{"formula": "chalcopyrite CuBS₂", "xc": "r2SCAN+rVV10", "total magnetic moment per atom [μ_B/atom]": 0.00}
{"formula": "ThRu₂P₂", "sg": "I4/mmm", "xc": "r2SCAN+rVV10", "total magnetic moment per atom [μ_B/atom]": 0.00}
{"formula": "Ba₂La₇In₃O₃", "sg": "Cmmm", "xc": "DFT-PBE", "total magnetic moment per atom [μ_B/atom]": 0.00}
{"formula": "ZnSe", "sg": "P4/nmm", "xc": "r2SCAN+rVV10", "total magnetic moment per atom [μ_B/atom]": 0.00}
{"formula": "CaC2-type barium peroxide", "xc": "DFT (r2SCAN)", "total magnetic moment per atom [μ_B/atom]": 0.00}
{"formula": "Rh₃PbGe₂", "sg": "P6/mmm", "xc": "DFT (r2SCAN)", "total magnetic moment per atom [μ_B/atom]": 0.00}
{"formula": "BaY₂Se₄", "sg": "Pnma", "xc": "r2SCAN+rVV10", "total magnetic moment per atom [μ_B/atom]": 0.00}
{"formula": "yttrium platinum antimonide", "sg": "F4̄3m", "xc": "DFT (r2SCAN)", "total magnetic moment per atom [μ_B/atom]": 0.00}
{"formula": "RaPdP", "sg": "P6̄m2", "xc": "DFT (r2SCAN)", "total magnetic moment per atom [μ_B/atom]": 0.00}
{"formula": "AlTe₂", "sg": "C2/m", "xc": "optB88-vdW", "total magnetic moment per atom [μ_B/atom]": 0.00}
{"formula": "ScTe₅", "sg": "Fmm2", "xc": "r2SCAN+rVV10", "total magnetic moment per atom [μ_B/atom]": 0.00}
{"formula": "TiTa₂Al₂C₄", "sg": "R3̄m", "xc": "DFT (r2SCAN)", "total magnetic moment per atom [μ_B/atom]": 0.00}
{"formula": "BaCuC", "sg": "C2/m", "xc": "DFT (r2SCAN)", "total magnetic moment per atom [μ_B/atom]": 0.00}
{"formula": "WOSe₃", "sg": "P2/c", "xc": "r2SCAN+rVV10", "total magnetic moment per atom [μ_B/atom]": 0.00}
{"formula": "CdBrCl", "sg": "I4/m", "xc": "r2SCAN+rVV10", "total magnetic moment per atom [μ_B/atom]": 0.00}
{"formula": "NaN3", "sg": "P4/mbm", "xc": "HSE06+D3", "total magnetic moment per atom [μ_B/atom]": 0.00}
{"formula": "Nd2Ni2In", "sg": "Cmmm", "xc": "DFT (r2SCAN)", "remark": "4f moments left out", "total magnetic moment per atom [μ_B/atom]": 0.00}
{"formula": "V₃W₃Si₂", "sg": "R32", "xc": "DFT (r2SCAN)", "total magnetic moment per atom [μ_B/atom]": 0.00}
{"formula": "Sc2MgGa2", "sg": "P4/mbm", "xc": "DFT-PBE", "total magnetic moment per atom [μ_B/atom]": 0.00}
{"formula": "LuCo2SiC", "sg": "Cmcm", "xc": "DFT (r2SCAN)", "total magnetic moment per atom [μ_B/atom]": 0.00}
{"formula": "TlBiBrCl5", "sg": "C2/m", "xc": "vdW-DF3-opt2", "total magnetic moment per atom [μ_B/atom]": 0.00}
{"formula": "TlGeBO5", "sg": "C2/c", "xc": "DFT (r2SCAN)", "total magnetic moment per atom [μ_B/atom]": 0.00}
{"formula": "Cs₃IrF₆", "sg": "P1̄", "xc": "DFT (r2SCAN)", "total magnetic moment per atom [μ_B/atom]": 0.00}
{"formula": "titanium ditelluride", "sg": "P6₃mc", "xc": "r2SCAN+D4", "total magnetic moment per atom [μ_B/atom]": 0.00}